DFT results

formula; space group; system; theory; remark; result
tetragonal cobalt disulfide (CoS2); P4_2/nmc, tetragonal; (101) facet; r²SCAN+rVV10; perhaps lowered by a distortion; surface energy 0.11 J/m²
trigonal KB5C; P3_1, trigonal; -; r²SCAN+rVV10; -; volume 9.9 Å³ per atom
orthorhombic WMoAs4Te4; Pmma, orthorhombic; -; DD-r²SCANH with spin-orbit coupling; -; excess of the least direct gap over the band gap by DD-r2SCANH 0.33 eV
trigonal Ga2GeTe2; P3m1, trigonal; -; the study of doping limits (r²SCAN+rVV10, against HSE06's band edges); -; "n-type doping limit below the conduction-band bottom 0.05 eV; p-type doping limit above the valence-band top -0.89 eV"